## K2CdSiS4 (space group #121)
DD-RSH-CAM results
theoretical band gap: 4.92 eV

## MgPb4Se5 (space group #12)
PBE0 results
theoretical band gap: 1.61 eV

## ZnAl3 (space group #139)
HSE12 results
theoretical band gap: 0.00 eV

## Y2S3 (space group #70)
DD-r2SCANH results
theoretical band gap: 3.30 eV
experiment: Y2S3 (monoclinic, P21/m): band gap = 2.58 eV

## Ga2Al2N3P (space group Cmm2), +1.5% biaxial strain in the (001) plane
MS0 results
theoretical band gap: 0.41 eV

## scheelite-type YAsO4 (space group I41/a)
HSE06 results
theoretical band gap: 6.22 eV

## MgHgZn2Te2Se2 (space group C2)
LDA results
theoretical band gap: 0.89 eV

## CH3Cl (space group #36), P = 1.5 GPa
TASK results
theoretical band gap: 7.47 eV